Computed values

| Crystal | Space group | System | Functional | Remark | Result |
|---|---|---|---|---|---|
| Hf3PTe3 | P21/m | - | BEEF-vdW | - | average DOS within approximately ±0.4 eV of the Fermi level 0.381 states/eV per atom |
| BaRu₂O₆ (barium ruthenium oxide) | Pbam | (100) surface plane, 9.0 Å thin film | r2SCAN meta-GGA | - | average DOS within approximately ±0.2 eV of the Fermi level 0.504 states/eV per atom |
| ordered Zr₀.₅Ti₀.₅SeTe | - | As substitutional on Te (AsTe) (site 4 of 4) in a sheet, substitution level 1/12 | HISS | - | vacuum work function 5.61 eV |
| CaPtP (calcium platinum phosphide) | P3̄m1 | neutral P vacancy (VP), vs. pure elements, 54 atoms/cell | PET-OMat-S (machine-learned potential) | - | formation energy 2.52 eV |
| ordered In₀.₂₅Ga₀.₇₅Te₀.₂₅Se₀.₇₅ | P3m1 | - | HSE06+D3(BJ) | - | calculated largest spacing between adjacent energy levels near the Fermi level 1.184 eV; calculated electronic gap between occupied and empty levels 1.184 eV |
| ordered Sn₀.₅Ge₀.₅Se₂ | P4̄2c | neutral antisite Sn on the Ge sublattice (SnGe), vs. pure elements, 24 atoms/cell | vdW-DF-C09 | doubtful: it includes the strain energy of another functional's geometry | formation energy -0.16 eV |
| intermetallic ScAu₄ | I4/m | - | GGA-PBEsol | - | average DOS within approximately ±0.4 eV of the Fermi level 0.262 states/eV per atom; VRH shear modulus G 51.50 GPa; Hill-averaged Young's modulus 139.2 GPa; elastic constant C11 204.4 GPa; elastic constant C12 128.4 GPa; elastic constant C13 135.5 GPa |
| Ag3In | I4/mmm | (100) surface, 6.2 Å film | HSE06 hybrid DFT | doubtful: it includes the strain energy of another functional's geometry | surface energy per unit area 0.82 J/m2 |
| stannic oxide (SnO₂) | - | In substitutional on Sn (InSn) in a sheet, substitution level 1/12 | DFT-LDA | - | total spin magnetic moment of the cell 1 μ_B; maximum spin magnetic moment on a single atom 0.110 μ_B |
| MgYSc₄Se₈ (magnesium yttrium scandium selenide) | R3m | neutral Se vacancy (VSe) (next to 4 Sc), 28-atom supercell | HSE06 hybrid DFT | - | average DOS within approximately ±0.4 eV of the Fermi level 0.449 states/eV per atom |
| Sc3Pd2 | R-3 | neutral Pd vacancy, 30-atom cell | HSE06 hybrid DFT | - | average DOS within approximately ±0.4 eV of the Fermi level 0.793 states/eV per atom |
| intermetallic TiCu₂Al | P4mm | neutral Al vacancy (VAl) (site 2 of 3), vs. pure elements, 48 atoms/cell | SOGGA | doubtful: it includes the strain energy of another functional's geometry | formation energy 0.82 eV |